Calculated properties

AgGeP2 (I-42d, No. 122); PBEsol; mean atomic volume: 21 Å³ per atom
Cs2SeI4 (I4/mmm, No. 139), +2.4% biaxial strain in the (001) plane; PBEsol (remark: without LO-TO splitting); highest phonon wavenumber at q = 0 (without LO–TO splitting): 150 cm^-1
BaPb2 (P-3m1, No. 164); r2SCAN; mean atomic volume: 38 Å³ per atom
ZnNbF6 (P312), at 5 GPa; MS1; DOS within ~0.2 eV of EF: 1.243 states/eV per atom
HgGaAlTeS2Se (P1, No. 1); SevenNet-l3i5+D3(BJ) (machine-learned potential); ΔEf: -0.6 eV atom⁻¹
ScPtAg (I4mm, No. 107); PET-OMat-S (machine-learned potential); Hill-averaged shear modulus GH: 35.63 GPa; VRH-averaged elastic modulus E: 96.16 GPa; elastic stiffness constant C11: 132.6 GPa; elastic stiffness constant C12: 111.8 GPa; elastic stiffness constant C13: 80.81 GPa; elastic stiffness constant C33: 148.3 GPa
tetragonal YC2 (I4/mmm, No. 139); HSE06; lowest optical-branch frequency at the BZ center (negative for an imaginary mode): 331.6 cm^-1
Zr2ZnC (P6_3/mmc, No. 194); PBEsol; mean atomic volume: 17 Å³ per atom